{"formula": "amorphous InGaZnO4 of low density (4.75 g/cm³)", "case": "O atom (bonded to 1 In, 1 Ga and 1 Zn at 1.85 to 2.06 Å), defect-free, quenched sample 2", "xc": "LAK on r2SCAN geometries", "remark": "such values missed their lab check; a learned potential made the glass", "¹⁷O QCC (C_Q) [MHz]": 4.07}